Task: estimate the DD-r²SCAN result for manganese substituting for hafnium (Mn_Hf) in zircon-type HfSiO4 (spin state with total moment 4 μB for defect charge +1 and 3 μB for defect charge 0) (remark: the spin is unsure; such values missed their lab check).
Answer: 0 K emission peak width (FWHM) for capture of a CBM electron by the +1 charge state 0.62 eV

Q: What does DD-r²SCAN give for interstitial H next to interstitial O in monoclinic HfO2 (space group P21/c) (net spin 1 μB at charge 0 and 0 μB at charge -1) (remark: one charge is never the lowest (negative U); such values missed their lab check)?
A: The 0 K emission peak width (FWHM) for capture of a CBM electron by the 0 charge state is 0.64 eV.

Q: What does HSE give for carbon substituting for oxygen (C_O) in HfZrO4 (space group #7) (on the O sublattice with 2 Hf and 2 Zr neighbours, average bond length 2.19 Å, total magnetization 0 μB for q = +2 and 1 μB for q = +1, in a metastable structure at q = +2) (remark: one charge is never the lowest (negative U); the host also self-traps holes; such values missed their lab check)?
A: The full width at half maximum of the emission band at 0 K for hole capture at charge +1 is 0.54 eV.

Task: estimate the DD-r²SCAN result for S on O's site next to a vacancy of Ga in β-Ga2O3 (space group C2/m) (on the Ga site with 4 O neighbours at a mean 1.84 Å and the O site with 3 Ga neighbours at a mean 1.87 Å, net spin 0 μB at charge +3 and 1 μB at charge +2) (remark: it has rearranged away from the named sites; the same atoms are lower as another defect; one charge is never the lowest (negative U); one vibration describes it poorly; the host also self-traps holes; such values missed their lab check).
Answer: full width at half maximum of the emission band at 0 K for hole capture at charge +2 0.53 eV

Task: estimate the DD-r²SCAN result for the hydrogen–chlorine complex (H_i–Cl_C) in 4H-SiC (space group #186) (C_h site, net magnetic moment 1 μB at q = +1 and 0 μB at q = 0, not the lowest-energy form but a metastable one at q = +1) (remark: such values missed their lab check).
Answer: 0 K emission peak width (FWHM) for capture of a CBM electron by the +1 charge state 0.33 eV and full width at half maximum of the emission band at 0 K for hole capture at charge 0 0.49 eV

Task: estimate the DD-r²SCAN result for germanium substituting for aluminum (Ge_Al) in alpha-Al2O3 (spin state with total moment 0 μB for defect charge -1 and 1 μB for defect charge -2) (remark: one charge is never the lowest (negative U); such values missed their lab check).
Answer: full width at half maximum of the emission band at 0 K for hole capture at charge -2 0.62 eV